Calculated properties

## monoclinic ZrO2 in P21/c, interstitial O next to interstitial O
HSE06 results
pairing energy for E<sub>F</sub> = E<sub>v</sub> + E<sub>g</sub>/2 (energy released on pairing): -0.07 eV
pairing energy for n-type limit, E<sub>F</sub> = E<sub>c</sub> (energy released on pairing): -0.37 eV

## InGaZnO<sub>4</sub> (indium gallium zinc oxide) in #10, pair made of a Ga antisite on the Zn site and a Ga antisite on the Zn site (GaZn–GaZn), long-range-ordered alloy
HSE06 results
pairing energy for Ga<sub>Zn</sub> (q = +1) + Ga<sub>Zn</sub> (q = +1) ⇌ (Ga<sub>Zn</sub>–Ga<sub>Zn</sub>) (q = +2) (energy released on pairing): -0.41 eV